Relaxed structures from a DFT study of a free-standing (001) film of 6 cation layers cut from polar orthorhombic (Pca21) HfO2; polar axis c, 1×2 cell, with 2 × (OH⁻ added on the positive face and H⁺ added on the negative face), doped with 2 Lu for Hf and 1 O vacancy per 52 Å² cell

They can include metastable forms, forms that only their symmetry keeps from distorting, and reference structures, such as a clean host or a free molecule. Many lattices were held, and may come from another functional. Learned potentials proposed many of the starting structures, and made any amorphous part.

A film (4 H, 22 Hf, 2 Lu and 49 O atoms), relaxed in r2SCAN+rVV10:
77
Lattice="5.0147 0 0 0 10.4495 0 0 0 30.5" pbc="T T F"
H 1.507 1.931 7.019
O 2.128 1.298 7.41
H 3.441 4.774 7.42
O 2.679 4.155 7.466
O 4.638 5.985 8.091
O 0.575 8.608 8.162
O 0.271 3.221 8.306
O 4.348 0.612 8.703
Hf 3.504 2.458 8.709
Hf 1.171 4.908 8.762
Hf 1.161 10.414 8.793
Hf 4.025 7.691 8.906
O 2.348 6.509 9.747
O 2.751 9.16 9.76
O 2.153 1.346 10.009
O 2.669 3.875 10.002
O 0.401 4.638 10.691
O 4.683 7.201 10.689
O 0.456 9.805 10.734
O 4.49 2.116 10.815
Hf 3.687 0.265 11.117
Hf 3.61 5.364 11.217
Hf 1.491 8.058 11.156
Hf 1.298 2.799 11.306
O 2.325 6.599 12.393
O 2.811 9.203 12.367
O 2.293 1.35 12.474
O 2.719 3.996 12.499
O 4.635 0.655 13.101
O 4.624 5.866 13.102
O 0.488 8.464 13.084
O 0.428 3.283 13.204
Hf 3.684 2.416 13.721
Hf 3.742 7.678 13.686
Hf 1.363 10.266 13.679
Hf 1.358 5.077 13.757
O 2.345 6.495 14.943
O 2.761 9.089 14.935
O 2.305 1.245 14.965
O 2.764 3.862 14.993
O 4.687 7.166 15.549
O 4.641 1.961 15.609
O 0.405 9.786 15.562
O 0.462 4.588 15.661
Hf 3.672 0.171 16.224
Hf 1.373 2.767 16.231
Hf 3.723 5.419 16.204
Hf 1.387 8.045 16.202
O 2.364 6.604 17.445
O 2.302 1.378 17.459
O 2.787 3.989 17.488
O 2.71 9.217 17.491
O 4.642 0.695 18.053
O 4.678 5.883 18.123
O 0.367 8.488 18.062
O 0.431 3.317 18.215
Hf 1.463 5.122 18.634
Hf 3.68 2.432 18.723
Hf 3.702 7.65 18.835
Hf 1.285 10.227 18.764
O 2.281 1.225 19.888
O 2.236 6.46 19.951
O 2.724 9.116 20.017
O 2.641 3.851 20.074
O 4.625 1.906 20.55
O 4.614 7.094 20.647
O 0.303 9.812 20.662
Hf 3.509 0.23 21.206
Hf 1.34 2.669 21.206
Lu 3.63 5.406 21.347
Lu 1.422 7.97 21.322
O 0.427 4.357 21.756
O 2.47 1.628 22.402
O 2.799 9.291 22.609
H 1.504 5.648 22.692
O 2.199 6.34 22.672
H 2.586 9.634 23.481
